First-principles data

NaNpOsO<sub>6</sub> (space group P-31c) / r2SCAN meta-GGA / volume: 13.8 Å³/atom
Rb<sub>4</sub>Fe<sub>3</sub>F<sub>12</sub> (space group C2/m) / r2SCAN+U / net moment: 0.32 μB/atom
Cu<sub>2</sub>ZnTe<sub>3</sub> (space group Cc) / r2SCAN+rVV10 / volume: 25.6 Å³/atom
SrV(AsO<sub>4</sub>)<sub>2</sub> (space group C2/m) / r2SCAN+U / quadrupole coupling size (V): 9.05 MHz / highest NQR line (V): 1.84 MHz / field gradient Vzz (As): -7.17 ×10²¹ V/m² / field gradient's asymmetry (As): 0.58 / quadrupole coupling size (As): 54.0 MHz / highest NQR line (As): 28.5 MHz
Ba<sub>2</sub>CmRuO<sub>6</sub> (space group Fm-3m) / r2SCAN meta-GGA / site moments (Cm): 6.15 μB / site moments (Ru): -1.51 μB / site moments (O): -0.10 μB
CdIn<sub>2</sub>F<sub>8</sub> (space group C2/m) / r2SCAN meta-GGA / energy above hull: 38 meV/atom / cohesive energy: 3.85 eV/atom / density: 5.24 g/cm³
Y<sub>2</sub>NiRhGa<sub>4</sub> (space group Amm2) / r2SCAN meta-GGA / unscreened plasma energy of free electrons: 3.96 eV / least unscreened plasma energy over polarisations: 3.01 eV / lowest plasmon: 14.39 eV / plasmonic quality −ε1/ε2 at 633 nm: 0.14 / sunlight absorbed by an opaque piece: 43 % / daylight through a 10 nm film: 27 %
MgNiGa<sub>6</sub> (space group R-3m) / r2SCAN meta-GGA / volume: 17.7 Å³/atom
La<sub>2</sub>Pt<sub>3</sub>CuSn<sub>4</sub> (space group P-4m2) / r2SCAN meta-GGA / absorption of a small sphere in water (400 to 700 nm): 20 μm²/μm³ / absorption of a small sphere in water (700 to 1350 nm): 7.9 μm²/μm³
NiPtCu (space group P4/nmm) / r2SCAN meta-GGA / states at Fermi level with spin-orbit coupling: 0.59 per eV per atom / cohesive energy with spin-orbit coupling: 4.62 eV/atom
Li<sub>3</sub>Nd<sub>2</sub>(BO<sub>3</sub>)<sub>3</sub> (space group P2<sub>1</sub>/c) / r2SCAN meta-GGA / bulk over shear modulus: 2.43 / longitudinal sound speed: 6.11 km/s / transverse sound speed: 3.15 km/s / mean sound speed: 3.52 km/s / Debye temperature: 482 K / minimum lattice thermal conductivity: 1.5 W/(m K)
PdTiF6 (space group R-3) / r2SCAN meta-GGA / shear modulus: 22.0 GPa / Young's modulus: 48.8 GPa / Poisson ratio: 0.11 / density: 4.12 g/cm³ / hydrostatic bulk modulus: 18.0 GPa / universal anisotropy index: 5.4
Fr<sub>6</sub>SnBr<sub>8</sub> (space group R-3), 119Sn Mössbauer spectrum / r2SCAN+rVV10 / isomer shift against CaSnO3 or SnO2 (Sn): 4.21 mm/s / quadrupole splitting (Sn): -0.08 mm/s / field gradient Vzz (Sn): 0.98 ×10²¹ V/m² / field gradient's asymmetry (Sn): 0.00
C<sub>14</sub>H<sub>8</sub>N<sub>4</sub>S<sub>2</sub> (space group P2<sub>1</sub>/c) / r2SCAN+rVV10 / hole mass (along a): 0.69 m_e / hole mass (normal to the ab plane): 26 m_e / hole mass (along b): 35 m_e
CsNiPdF6 (space group C2) / r2SCAN+U / energy above hull: 74 meV/atom / density: 4.14 g/cm³
Fe6AlSi (space group P4/mmm) / r2SCAN meta-GGA / mean interband ε2 from 800 to 2500 nm: 43
CsPa<sub>2</sub>Cl<sub>8</sub> (space group P-1) / r2SCAN+rVV10 / mean Bader charge (Cs): 0.90 e / mean Bader charge (Pa): 2.36 e / mean Bader charge (Cl): -0.70 e
Ba<sub>8</sub>PdAu<sub>2</sub>N (space group Cmmm) / r2SCAN meta-GGA / volume: 43.0 Å³/atom
TlCdCoCl<sub>5</sub> (space group C2/c) / r2SCAN+U+rVV10 / energy of formation: -1.17 eV/atom
Zr<sub>3</sub>Fe<sub>2</sub>Si<sub>4</sub> (space group C2/m) / r2SCAN meta-GGA / mean Bader basin volume (Zr): 14.0 Å³ / mean Bader basin volume (Fe): 13.6 Å³ / mean Bader basin volume (Si): 17.8 Å³
RbAsTe<sub>2</sub> (space group P1) / r2SCAN+rVV10 / electrons per atom (filled shells, Rb 4p): 6.0 / band centre from the valence band top (filled shells, Rb 4p): -11.64 eV / electrons per atom (filled shells, As 4s): 1.8 / band centre from the valence band top (filled shells, As 4s): -11.03 eV / electrons per atom (filled shells, As 4p): 3.2 / band centre from the valence band top (filled shells, As 4p): -4.10 eV
CaSc<sub>3</sub>Ni<sub>8</sub> (space group R3m) / r2SCAN meta-GGA / resistivity times mean free path along worst axis: 16.8 ×10⁻¹⁶ Ω m²
Sr<sub>3</sub>Pd<sub>2</sub>Ge<sub>4</sub> (space group C2/m) / r2SCAN meta-GGA / unscreened plasma energy of free electrons: 3.67 eV / least unscreened plasma energy over polarisations: 1.17 eV / lowest plasmon: 12.62 eV / sunlight absorbed by an opaque piece: 52 % / daylight through a 10 nm film: 37 % / width of hyperbolic range: 0.64 eV
CoS<sub>6</sub>F<sub>2</sub> (space group P-1) / r2SCAN+rVV10 / shear modulus: 13.5 GPa / Young's modulus: 34.1 GPa / Poisson ratio: 0.26 / density: 2.98 g/cm³ / hydrostatic bulk modulus: 20.6 GPa / universal anisotropy index: 4.1
CuGaI<sub>3</sub>Cl (space group P1) / r2SCAN+rVV10 shifted to the HSE06 gap / refractive index at long wavelengths: 2.09 / electronic permittivity: 4.37 / refractive index at 589 nm: 2.19 / birefringence at long wavelengths: 0.098 / birefringence at 589 nm: 0.125 / Abbe number: 14
ScAuGa<sub>5</sub> (space group P4/mmm) / r2SCAN meta-GGA / elastic constant (C11): 128 GPa / elastic constant (C12): 46.0 GPa / elastic constant (C13): 73.6 GPa / elastic constant (C33): 125 GPa / elastic constant (C44): 11.4 GPa / elastic constant (C66): 19.5 GPa
HfO$_{6}$RuSr$_{2}$ (space group Fm-3m, No. 225) / r2SCAN meta-GGA / log moment slope with log volume: 0.09 / hydrostatic bulk modulus: 185 GPa
ThMg<sub>3</sub>Rh<sub>4</sub> (space group R-3m) / r2SCAN meta-GGA / unscreened plasma energy of free electrons: 3.41 eV / least unscreened plasma energy over polarisations: 2.37 eV / lowest plasmon: 14.56 eV / sunlight absorbed by an opaque piece: 43 % / daylight through a 10 nm film: 18 % / width of hyperbolic range: 0.00 eV
Y3MgAgAu2Cd2 (space group Amm2) / r2SCAN meta-GGA / absorption of a small sphere in water (400 to 700 nm): 24 μm²/μm³ / absorption of a small sphere in water (700 to 1350 nm): 6.2 μm²/μm³
La<sub>3</sub>CuGe (space group C2/m) / r2SCAN meta-GGA / mean Bader charge (La): 1.00 e / mean Bader charge (Cu): -1.18 e / mean Bader charge (Ge): -1.83 e
C<sub>10</sub>H<sub>19</sub>NO (space group P2<sub>1</sub>) / r2SCAN+rVV10 / hole mass (along a): 7.1 m_e
HfNb<sub>2</sub>Re<sub>3</sub> (space group P4/mmm) / r2SCAN meta-GGA / unscreened plasma energy of free electrons: 5.84 eV / least unscreened plasma energy over polarisations: 5.57 eV / lowest plasmon: 14.93 eV / sunlight absorbed by an opaque piece: 41 % / daylight through a 10 nm film: 16 % / width of hyperbolic range: 0.00 eV